| compound | space group | system | functional | remark | substitution energy [eV] |
|---|---|---|---|---|---|
| InGa2N3 | R3, no. 146 | Al_In center (site 2 of 2), 1/4 substitution | DFT (PBE) | - | -3.3 |
| FeCo3B2 | Fmm2, no. 42 | Ru_Fe center, 1/6 substitution | DFT (PBE) | - | 0.6 |
| diplatinum silicide (Pt2Si) | I4/mmm, no. 139 | In_Si center, 1/8 substitution | DFT (PBE) | doubtful | 1.8 |
| TiRuGe | P4/nmm | Zn substituting for Ge, 1 in 8 | DFT (PBEsol) | - | 1.5 |
| Al5BN6 | R3, no. 146 | Ge_B center, 1/4 substitution | DFT-LDA | doubtful: it includes the strain energy of another functional's geometry | 3.4 |
| TaNb2AsP2 | Cm, no. 8 | S_P center (site 3 of 4), 1/12 substitution | DFT (PBE) | - | 0.0 |
| PtSSe | P3m1, no. 156 | P_Se center (site 3 of 4), 1/12 substitution | rev-vdW-DF2 | - | 0.2 |
| BaPbZr2O6 | Pmm2, no. 25 | Lu_Ba center, 1/4 substitution | SevenNet-0 (machine-learned potential) | - | -0.1 |
| Ti2Ag | I4/mmm | Mg substituting for Ag, 1 in 9 | PET-OMAD-S (machine-learned potential) | - | 0.3 |
| niobium(II) oxide (NbO) | Pm-3m, no. 221 | Se_O center, 1/12 substitution | DFT (PBEsol) | - | 6.0 |
| Li2SrGeS4 | I-42m, no. 121 | Al_Ge center, doped at 1 in 4, biaxially strained by +0.8% in the (001) plane | DFT-LDA | - | -0.3 |
| zinc-blende BP | F-43m | Ge substituting for P, 1 in 27 | DFT (PBE) | - | 2.3 |
| HfSnS4 | P-3m1, no. 164 | Fe_Hf center, 1/4 substitution | r²SCAN+rVV10 | - | 5.6 |
| W3MoS8 | P-6m2, no. 187 | Cl_S center (site 2 of 4), 1/24 substitution | r²SCAN+D3(BJ) | - | 1.6 |
| GeSi7 | P1, no. 1 | Co_Si center (site 3 of 7), 1/28 substitution | DFT (PBEsol) | - | 1.5 |
| magnesium monosulfide (MgS) | P63mc, no. 186 | In_Mg center (site 1 of 2), 1/16 substitution | r2SCAN meta-GGA | - | 3.1 |